First-principles data

Compound; Space group; System; Method; Remark; Result
SnNb2O6 (tin niobate); C2/c, no. 15; interstitial Sn, optimal growth conditions for forming the defect; r²SCAN with HSE06 band edges; further charges may be stable; formation energy (charge +2, Fermi level at VBM) -0.83 eV
Mg2MnO6V; P1, no. 1; -; r²SCAN + SOC; -; "orbital moment per Mn atom for M ∥ [−0.65 −0.04 1] -0.005 μ_B; orbital moment per V atom for M ∥ [−0.65 −0.04 1] -0.004 μ_B"
glassy Si15B16C69 (at.%, density 2.917 g/cm³); -; -; r²SCAN+rVV10; a learned potential made the glass; "modulus of elasticity 397.603 GPa; mean coordination number 3.840; bond length averaged over all bonds 1.675 Å; formation energy relative to the pure elements 0.493 eV/atom; pressure 6.159 GPa"
Nd2Rb2S6U; C2/m, no. 12; -; r²SCAN+rVV10; -; size of the spin moment μS per uranium atom with spin-orbit interaction, neglecting 4f moments 1.77 μ_B
rock-salt lanthanum nitride; -; -; HSE06 + SOC; -; "intrinsic Seebeck coefficient at 300 K with DOS scattering -881 μV K⁻¹; intrinsic Seebeck coefficient at 600 K with DOS scattering -516 μV K⁻¹; intrinsic Seebeck coefficient at 900 K with DOS scattering -378 μV K⁻¹"
IrRhW; P2_1/m, no. 11; -; r2SCAN; -; "asymmetry parameter η of the W EFG tensor 0.22; electric field gradient Vzz at Ir 6.14 ×10²¹ V/m²; asymmetry parameter η of the Ir EFG tensor 0.80"
FeAu2InO6; C2/c; -; r²SCAN+U; -; "electric field gradient Vzz at Au 10.7 ×10²¹ V/m²; asymmetry parameter η of the Au EFG tensor 0.50; Au NQCC (absolute value) 141 MHz; highest pure quadrupole resonance frequency of gold 73.4 MHz"
AlLaMnNi3; P-6m2, no. 187; -; r²SCAN + SOC; -; "m_orb(La) for M ∥ c -0.015 μ_B; m_orb(Mn) for M ∥ c 0.000 μ_B; m_orb(Al) for M ∥ c -0.004 μ_B; La orbital moment for magnetization along the a axis -0.007 μ_B; Mn orbital moment for magnetization along the a axis 0.011 μ_B"
CrMn2Se6V; R3, no. 146; -; r2SCAN; -; "rms thermal displacement of Se atoms parallel to c at 298 K 0.097 Å; √⟨u_⊥c²⟩ of Se at 298 K 0.089 Å"
InSe (0001) [P-6m2]/cubic PbS (111) heterojunction; -; -; r²SCAN+rVV10 with HSE06 band edges; this method missed its lab check; Ec(InSe) - Ec(PbS) -0.27 eV
Rb3Ge2H4; C2/c; -; r²SCAN+rVV10; -; "shortest Ge–H distance 1.61 Å; shortest Rb–H distance 2.78 Å"
SrZnSb2; Pnma; -; r²SCAN + SOC; The undoped crystal's own electrons and holes change the coefficient by 10 μV/K or more up to 10²⁰ per cm³ at 300 K, up to 10²⁰ at 600 K and up to 10²¹ at 900 K, and the second set's often at heavier doping and lower temperature too. Those values, of which some even have their sign reversed, hang on the overlap, and on giving electrons and holes the same relaxation time. r2SCAN can close a real gap; "c-axis electrical conductivity per relaxation time σ/τ of the undoped material at 300 K 8.2 ×10¹⁸ per Ω m s; c-axis electrical conductivity per relaxation time σ/τ of the undoped material at 600 K 15 ×10¹⁸ per Ω m s; c-axis electrical conductivity per relaxation time σ/τ of the undoped material at 900 K 26 ×10¹⁸ per Ω m s"